Calculated properties

- In2Sb2Se3Te3 (space group P1), Bi substituting for Te (site 3 of 3), 1 in 9: DFT-r2SCAN density of states within about 0.4 eV of the Fermi level 0.260 states/eV per atom
- La3Cu2Zn7 (space group C2/m), Au-for-Cu substitution (Au(Cu)), substitution level 1/6: DFT-HSE06 density of states within about 0.4 eV of the Fermi level 0.514 states/eV per atom
- Fe5Sb4 (space group Imm2): r²SCAN+rVV10 density of states within about 0.4 eV of the Fermi level 0.658 states/eV per atom, spin polarisation near the Fermi level -36.73 %, largest spin moment on one atom 2.822 μB
- V3B2 (space group P4/mbm): DFT-r2SCAN density of states within about 0.4 eV of the Fermi level 0.362 states/eV per atom
- IrCo5Al6 (space group C2/m), Ni-for-Co substitution (Ni(Co)) (site 1 of 3), substitution level 1/15: DFT-r2SCAN (remark: doubtful: the cells may be in different spin or electronic states, so their differences needn't come from the stated change) density of states within about 0.4 eV of the Fermi level 0.267 states/eV per atom
- PdNb2S6 (space group C2/m), Mo-for-Nb substitution (Mo(Nb)), substitution level 1/6: HISS density of states within about 0.4 eV of the Fermi level 0.116 states/eV per atom
- Mg2Co2Ge (space group C2/m): MS-PBEl density of states within about 0.4 eV of the Fermi level 0.561 states/eV per atom, spin polarisation near the Fermi level -4.01 %, largest spin moment on one atom 0.494 μB
- VRu2Zn (space group P4/mmm), neutral vanadium monovacancy (v(V)), 32-site supercell: DFT-PBEsol density of states within about 0.4 eV of the Fermi level 0.841 states/eV per atom
- rock-salt GaTe (space group Fm-3m), Si substituting for Ga, 1 in 27: DFT (LDA) (remark: doubtful) density of states within about 0.4 eV of the Fermi level 0.478 states/eV per atom
- ScAuGa (space group P63/mmc): DFT-r2SCAN density of states within about 0.4 eV of the Fermi level 0.525 states/eV per atom
- NbCo2Cu (space group Fm-3m), Au-for-Cu substitution (Au(Cu)), substitution level 1/8: HSE12s density of states within about 0.4 eV of the Fermi level 0.222 states/eV per atom
- Mn3Pd4Zn (space group I4/mmm): r²SCAN+rVV10 density of states within about 0.4 eV of the Fermi level 0.290 states/eV per atom, largest spin moment on one atom 4.239 μB
- AuCuAl (space group Ama2): HSE12s (remark: doubtful) density of states within about 0.4 eV of the Fermi level 0.215 states/eV per atom
- Hf2Pt9Zn (space group P4/mmm): DFT-r2SCAN density of states within about 0.4 eV of the Fermi level 0.497 states/eV per atom
- CaYPd6 (space group P-6m2), neutral Pd monovacancy (V(Pd)) (site 1 of 2), 24-site supercell: rVV10 density of states within about 0.4 eV of the Fermi level 0.679 states/eV per atom
- Pt5S4Se3Te3 (space group P3m1), neutral Se antisite on the Pt site (Se(Pt)) (site 1 of 5), 45-site supercell: r²SCAN+D3(BJ) (remark: doubtful: the average over energy may be far from the value at the Fermi level itself, and can even change the other way) density of states within about 0.4 eV of the Fermi level 0.238 states/eV per atom
- ScPd4As2 (space group P42/mnm), Pb-for-As substitution (Pb(As)), substitution level 1/8: DFT-HSE06 density of states within about 0.4 eV of the Fermi level 0.418 states/eV per atom
- Mo4Al3 (space group I4/mmm): DFT (LDA) density of states within about 0.4 eV of the Fermi level 0.549 states/eV per atom
- Au3CuIn2 (space group P4mm), Ga-for-In substitution (Ga(In)) (next to 6 Au and 4 Cu), substitution level 1/8: r²SCAN+SOC density of states within about 0.4 eV of the Fermi level 0.322 states/eV per atom
- Se (space group Pm-3m): SCAN density of states within about 0.4 eV of the Fermi level 0.504 states/eV per atom
- SrAg2Zn (space group R3m): HISS density of states within about 0.4 eV of the Fermi level 0.356 states/eV per atom
- BaAg2Al2 (space group P4/nmm), neutral Al antisite on the Ag site (Al(Ag)) (5-fold site), 30-site supercell: DFT-r2SCAN density of states within about 0.4 eV of the Fermi level 0.509 states/eV per atom
- La8Ge3AsTe4 (space group R-3m), neutral Ge monovacancy (V(Ge)), 32-site supercell: DFT (LDA) density of states within about 0.4 eV of the Fermi level 0.403 states/eV per atom
- rhombohedral Sb (space group R-3m): r²SCAN-L (remark: doubtful) density of states within about 0.4 eV of the Fermi level 0.145 states/eV per atom